Simulation summary

Task: estimate the DFT-PBE result for Li₂AlInW₄O₁₆ (space group C2).
Answer: mean nearest-neighbour (NN) distance of aluminum for a coordination number of 6 1.976 Å and mean nearest-neighbour (NN) distance of indium for a coordination number of 6 2.148 Å

Task: estimate the DFT-PBEsol result for ScAlTaNbO₈ (space group Cm).
Answer: mean nearest-neighbour (NN) distance of aluminum for a coordination number of 6 1.958 Å and mean nearest-neighbour (NN) distance of scandium for a coordination number of 6 2.068 Å